Pd2La2Ca (space group P4/mbm) / r2SCAN / mean Ca Bader volume: 17.5 Å^3 / mean La Bader volume: 26.2 Å^3 / mean Pd Bader volume: 31.4 Å^3